Computed values

Within r2SCAN molecular dynamics, the recoil ejection of Al from the surface of bare (0001) surface of α-Al$_{2}$O$_{3}$ (Al knocked outward at 0° to the surface normal, no atom higher, 3 Al-O bonds to the substrate, 1.37 nm² supercell at 0 K) (remark: not checked against measurements; it probably comes clear as an ion, and the cost of making it neutral is counted) is found to have an estimated residual outward kinetic energy of Al after escape, for a recoil energy of 16.96 eV of 0.05 eV.